First-principles data

crystal  symmetry  case  method  remark  isotropic ³¹P hyperfine coupling constant [MHz]  anisotropic part of the ³¹P hyperfine tensor, (A∥ − a_iso)/2 [MHz]
zinc-blende GaP  #216  V_Ga-H_i pair, charge -1, spin 1/2, about Cs symmetry, nucleus: P with 3 Ga at 2.35 to 2.36 Å, with the most spin  r²SCAN on HSE06 geometries  the isotropic part lacks core polarization  440  185